Simulation summary

HSE06 predicts that Au3Ba6Sb2As (C2/c) has a mean atomic volume of 34.1 A^3/atom. LDA predicts that NiPt2PdGe2 (P3m1) has a D(E) averaged from about 0.2 eV below to about 0.2 eV above EF of 0.377 states/eV per atom. PET-OMat-S (machine-learned potential) predicts that HgSnBi2 (Fm-3m) has a mean atomic volume of 29.3 A^3/atom. PBEsol gives HgLi2SiS2Se2 (Fmm2) a theoretical electronic band gap of 1.26 eV.